DFT results

hydroxylated monoclinic HfO2(-111), with 2.3 terminal OH and 2.3 bridging OH per nm², Cl atom (bonded to Hf of the surface; accepting an H bond from O) of reacted GeCl4 (split into Cl3Ge (on Hf and O) and Cl (on Hf)), coverage 0.76 per nm²; HSE06 ΔSCF on r2SCAN+rVV10 geometries (remark: not checked against measurements; other products may be lower); core-level Cl 2p3/2 binding-energy shift (relative to Cl bonded to Ge in gaseous GeCl4): -3.67 eV
(110) surface of GaAs with one OH group bound to each outermost gallium atom and one hydrogen atom to each outermost arsenic atom, Cl atom (in Cl3Ti; bonded to Ti; accepting an H bond from O; one of 3 alike) of the adsorbed product of the step O-H* + TiCl4 → O-TiCl3* + HCl, surface coverage 0.74 nm⁻²; r2SCAN ΔSCF on r2SCAN+rVV10 geometries (remark: not checked against measurements; the surface is metastable, as it has a lower form; the product may have lower forms); core-level Cl 2p3/2 binding-energy shift (relative to Cl bonded to Ti in gaseous TiCl4): -1.81 eV; initial-state part of the Cl 2p3/2 shift (relative to Cl bonded to Ti in gaseous TiCl4): -0.67 eV; final-state (screening) part of the Cl 2p3/2 shift (relative to Cl bonded to Ti in gaseous TiCl4): -1.14 eV
bare C54-TiSi2(001), Cl atom (in Cl4Ta; bonded to Ta) of reacted TaCl5 (split into Cl4Ta (on Si and Ti) and Cl (on Ti)), coverage 0.64 per nm²; RPBE ΔSCF on r2SCAN+rVV10 geometries (remark: not checked against measurements; the thin slab distorts; the surface is metastable, as it has a lower form; other products may be lower); core-level Cl 2p3/2 binding-energy shift (relative to Cl bonded to Ta in gaseous TaCl5, a mean over 5 such atoms, after adding the adsorbate-free surface's work function): -3.40 eV